First-principles data

Nb$_{2}$Co$_{8}$NiAl [P3m1, #156] by vdW-DF -> density of states within about 0.4 eV of the Fermi level 1.366 states/eV per atom, spin polarisation near the Fermi level -10.52 %, largest spin moment on one atom 1.011 μB
FeCo$_{4}$Pt [P6/mmm, #191], shear strain of +4.5% between the [0001] and [11-20] directions by HISS -> calculated band gap 0.00 eV